DFT results

formula, case, functional, remark, O 1s core-level binding energy shift relative to the O average in the defect-free film [eV]
amorphous InGaZnO4 of low density (4.75 g/cm³), "O atom (of a hydroxyl; neighbours Zn at 1.99 Å (which has 4 O), In at 2.12 Å (4 O), In at 2.54 Å (5 O); H at 0.968 Å; 0.97 Å from the defect) at an O vacancy holding two H (charge +2; as one H on metal and a hydroxyl; the missing O was bonded to 1 In and 3 Zn; nearest metals Zn at 1.9 Å, In at 1.9 Å, Zn at 2.0 Å, Zn at 3.1 Å and Zn at 3.2 Å)", r²SCAN ΔSCF, "a learned potential made the glass; without the cell's charged background, about 0.2 eV higher per unit of positive charge", 2.22